Computed values

The band of the bend of CH bonded to C and Si (the 3rd highest in wavenumber of 3 such; one mode per cell) at the reacting site after the step C2H2(g) → C2H2* (at the two atoms of one dimer (bare Si and bare Si)) on otherwise H-covered Si(001)-2×1 (2.4 nm² cell) was studied in DFT (PBEsol) (remark: not checked against measurements; the product may have lower forms; rough, from few k-points), where its IR intensity per cell summed over both in-plane directions equals 540 km/mol.
The band of the umbrella of CH3 bonded to N (2 modes per cell) at the reacting site after the step O-H* + Mo(NtBu)2(NMe2)2 → O-Mo(NtBu)2(NMe2)* + HNMe2 on α-cristobalite SiO2(101) with 4.9 single silanols per nm² (1.6 nm² cell) was studied in DFT (PBEsol) (remark: not checked against measurements; the product may have lower forms), where its I_IR per cell (E ⊥ surface) equals 0.8 km/mol.